DFT results

Task: estimate the B3LYP-D4/C-PCM result for the aqueous cleavage of the In-N bond of [In(OH)3-NH2]⁻ (a cluster model of InN in an alkali) by HF2⁻ (3 further explicit waters, etchant at 1 mol/L, a path on which the metal first binds the new group) (remark: this method missed its lab check; continuum solvation is poor at so high a charge; the metal has fewer neighbors than in many solids, so may react far more easily than its film; the metal may hold too few waters; ωB97M-V's barriers on metals are below measured ones).
Answer: rise in G at 25 °C evaluated between the same two points as the ωB97M-V barrier 32.8 kJ mol⁻¹